First-principles data

Compound  Space group  Functional  Calculated E_gap [eV]
ClLi6O5P  No. 216  HSE06  7.3
Ti2VPt5  Ibam  r2SCAN  0.0
barium manganese telluride (Ba2MnTe3)  No. 62  r2SCANh  2.2
pyrochlore Y2Hf2O7  Fd-3m  r2SCAN  3.8